gas-phase reaction CoCp2 + Si(OH)3(Si(OH)3) → Co(Si(OH)3)Cp + Si(OH)3(cyclo[CHCHCHCHCH]), second reactant: a molecular model of an oxygen vacancy, which is an Si-Si bond; surface modeled: silica | ωB97X-D3(BJ) (remark: another of the model's groups binds in the highest saddle, which may lie too low) | activation entropy at 298 K and 1 bar (from separated reactants, quartet path): -206.2 J/(mol K) | zero-point contribution to the activation enthalpy (from separated reactants, quartet path): 10.4 kJ/mol
CuAu-type InGaAs₂, defect pair of a Zn substitutional on Ga and an As monovacancy (Zn_Ga–V_As), chemically ordered alloy, most stable configuration at every charge state | DD-r2SCAN (remark: not checked against measurements) | lowest principal value of the elastic dipole (positive if it expands the crystal) (charge 0): -12.3 eV | middle principal value of the elastic dipole (positive if it expands the crystal) (charge 0): -3.5 eV | highest principal value of the elastic dipole (positive if it expands the crystal) (charge 0): 1.0 eV
monoclinic ZrO2 (P21/c), C on O's site next to Mg on Zr's site, charge +1, spin 1/2, on the O site with 3 Zr at a mean 2.09 Å, about C1 symmetry, nucleus: C with 2 O at 1.36 to 1.40 Å, 1 Mg at 2.10 Å and 1 Zr at 2.36 Å, part of the defect and with the most spin | r2SCAN on HSE06 geometries (remark: this charge is never the stable one; in a test radical the isotropic part was over 25% off the all-electron value) | isotropic ¹³C hyperfine coupling a: 123 MHz | axial ¹³C hyperfine coupling b (A∥ = a + 2b): 64.8 MHz
β-Si3N4(0001) with 6.0 F and 6.0 NH per nm², etch step (*N)2(*NH)SiF + CF4(g) → (*N)2SiF2 + *NH(CF3) (CF4 breaking the Si-N back bond (to *NH)), 1.50 nm² cell | r2SCAN+rVV10 (remark: one edge is a state of the slab's back) | calculated gap of the thin slab with its surface states (before the step): 4.59 eV | calculated gap of the thin slab with its surface states (with the products adsorbed): 4.54 eV
the gas-phase dissociative electron attachment e⁻ + WOCl4(NCMe) → WCl4(NCMe)⁻ (rearranged) + O, NCMe: acetonitrile | r2SCAN-D4//ωB97X-D3(BJ) (remark: not checked against measurements) | thermochemical threshold energy at 0 K: 3.82 eV
alpha-GaN, defect pair of a Be substitutional on Ga and a Mn substitutional on Ga (Be_Ga–Mn_Ga), most stable geometry for each charge state | hybrid DFT (HSE06) (remark: not checked against measurements) | lowest principal value of the elastic dipole (positive if it expands the crystal) (charge -1, Fermi level at the valence band top): -9.5 eV | middle principal value of the elastic dipole (positive if it expands the crystal) (charge -1, Fermi level at the valence band top): -6.6 eV | highest principal value of the elastic dipole (positive if it expands the crystal) (charge -1, Fermi level at the valence band top): -4.8 eV
MoP (P6̄m2, no. 187), Ag diffusing by the vacancy mechanism, on the Mo sublattice, in a pair with one Mo vacancy | optB86b-vdW on r2SCAN geometries (remark: the same calculation in r2SCAN missed its lab check; a structure wasn't relaxed in its final electronic state) | activation energy of diffusion at a fixed vacancy concentration: 3.68 eV
H_i in a-In-Sn-Zn-O (In:Sn:Zn = 1:1:1) | DD-PBE0 + transition-state theory with r2SCAN prefactors (remark: a learned potential made the glass; the activation energy is too high, to judge by measurements on In-Ga-Zn oxides) | standard deviation over samples of the activation energy of the defect's diffusivity (charge +1, 100 to 400 °C): 0.17 eV